Simulation summary

At the GGA-PBEsol level, Li2CuAl [F-43m] shows a phonon-limited electrical resistivity at 300 K in the lowest-resistivity direction of 6.20 μΩ cm, a resistivity anisotropy ρ_max/ρ_min of 1.00, a Ziman resistivity ρ_e-ph at T = 77 K of 0.70 μΩ cm, a temperature coefficient of the phonon-limited resistivity at 300 K of 0.40 % per K, an electron momentum relaxation time at 300 K (Drude model) of 13.1 fs and a plasma frequency (PBEsol) of 7.76 eV.